DFT results

hexagonal SiAs$_2$O$_7$ in No. 176
functional: DFT (LDA)
remark: doubtful: it includes the strain energy of another functional's geometry
formation energy per atom: -1.80 eV atom⁻¹

trigonal calcium aluminum sulfide Ca$_2$Al$_2$S$_5$ in No. 164
functional: PBEsol+D3(BJ)
formation energy per atom: -1.77 eV atom⁻¹

tetragonal strontium bismuth sulfide Sr$_4$Bi$_2$S in No. 139
functional: DFT (r2SCAN)
formation energy per atom: -1.44 eV atom⁻¹

beta-aluminum titanate
functional: MACE-MPA-0 (machine-learned potential)
formation energy per atom: -3.18 eV atom⁻¹
observed: formation enthalpy = -2625.5 kJ/mol (298 K)

TiPt2Si6 in P-3m1
functional: RPA@r²SCAN
formation energy per atom: -0.26 eV atom⁻¹

hexagonal Mn$_4$AlC$_2$As in No. 187, moments aligned ferromagnetically
functional: DFT (PBEsol)
formation energy per atom: -0.17 eV atom⁻¹

orthorhombic CGeSi$_3$ in No. 44
functional: WC
remark: doubtful: it includes the strain energy of another functional's geometry
formation energy per atom: 0.16 eV atom⁻¹

trigonal ScHf$_3$C$_2$Se$_2$ in No. 156
functional: DFT (r2SCAN)
formation energy per atom: -1.38 eV atom⁻¹

In3PBi2 in P4/mmm
functional: OFR2
remark: doubtful: it includes the strain energy of another functional's geometry
formation energy per atom: 0.13 eV atom⁻¹

trigonal SrSiTaVO$_8$ in No. 143
functional: DFT (r2SCAN)
formation energy per atom: -2.85 eV atom⁻¹

tetragonal strontium copper arsenide SrCuAs in No. 109
functional: hybrid DFT (HSE06)
remark: doubtful: it includes the strain energy of another functional's geometry
formation energy per atom: -0.89 eV atom⁻¹

CoLa2C2 in I4/mmm
functional: AM05
remark: doubtful: it includes the strain energy of another functional's geometry
formation energy per atom: 0.04 eV atom⁻¹

rhombohedral manganese rhodium oxide MnRh$_3$O$_8$ in No. 166
functional: r²SCAN+rVV10
remark: doubtful: it includes the strain energy of another functional's geometry
formation energy per atom: -1.08 eV atom⁻¹

rhombohedral chromium nickel carbide Cr$_2$Ni$_2$C in No. 166
functional: MACE-MPA-0 (machine-learned potential)
formation energy per atom: 0.04 eV atom⁻¹

rhombohedral platinum indium silicide Pt$_6$In$_8$Si in No. 148
functional: DFT (PBEsol)
formation energy per atom: -0.49 eV atom⁻¹

tetragonal intermetallic Pd$_4$Ni$_5$ in No. 87
functional: DFT (r2SCAN)
formation energy per atom: 0.08 eV atom⁻¹

rhombohedral Mg$_2$Ge$_2$S$_3$Se in No. 166
functional: PET-OMat-S (machine-learned potential)
formation energy per atom: -0.78 eV atom⁻¹

rhombohedral ruthenium zirconium vanadium nitride RuZrVN$_2$ in No. 160
functional: RPA@PBEsol
remark: doubtful: it includes the strain energy of another functional's geometry
formation energy per atom: -0.70 eV atom⁻¹

trigonal zirconium titanium sulfide Zr$_2$TiS$_6$ in No. 163
functional: optB88-vdW
remark: doubtful: it includes the strain energy of another functional's geometry
formation energy per atom: -1.86 eV atom⁻¹

tetragonal cesium sodium niobium selenide CsNa$_2$NbSe$_4$ in No. 121
functional: DFT (r2SCAN)
formation energy per atom: -1.24 eV atom⁻¹

SnGeSSe3 in P3m1
functional: SevenNet-0+D3(BJ) (machine-learned potential)
formation energy per atom: -0.35 eV atom⁻¹

orthorhombic calcium gold germanide CaAu$_5$Ge$_2$ in No. 71
functional: DFT (PBEsol)
formation energy per atom: -0.28 eV atom⁻¹

tetragonal cesium copper carbide CsCuC$_2$ in No. 123
functional: r²SCAN+D3(BJ)
formation energy per atom: 0.24 eV atom⁻¹

orthorhombic chromium silver telluride CrAg$_3$Te$_4$ in No. 46
functional: mBEEF
remark: doubtful: it includes the strain energy of another functional's geometry
formation energy per atom: -0.09 eV atom⁻¹

tetragonal intermetallic Zr$_4$RhCo in No. 97
functional: PET-OMat-S (machine-learned potential)
formation energy per atom: -0.41 eV atom⁻¹

monoclinic intermetallic Pd$_2$CuSn$_4$ in No. 12
functional: optPBE-vdW
formation energy per atom: -0.24 eV atom⁻¹

NpCuAsO in P4/nmm
functional: DFT (r2SCAN)
remark: doubtful: it includes the strain energy of another functional's geometry
formation energy per atom: -1.79 eV atom⁻¹

tetragonal intermetallic Rb$_2$SrCdBi$_2$ in No. 115
functional: PET-OMAD-S (machine-learned potential)
formation energy per atom: -0.52 eV atom⁻¹

rhombohedral MgIn$_2$SiSe$_6$ in No. 148
functional: SevenNet-l3i5 (machine-learned potential)
formation energy per atom: -0.49 eV atom⁻¹

rhombohedral intermetallic Ca$_4$AgAu$_2$Bi in No. 166
functional: SOGGA11
remark: doubtful: it includes the strain energy of another functional's geometry
formation energy per atom: -0.62 eV atom⁻¹

ThSnSe3 in P21/m
functional: MACE-MPA-0 (machine-learned potential)
formation energy per atom: -1.20 eV atom⁻¹

tetragonal intermetallic MnPdGa$_2$ in No. 123
functional: MS2
remark: not the ground state
formation energy per atom: -0.43 eV atom⁻¹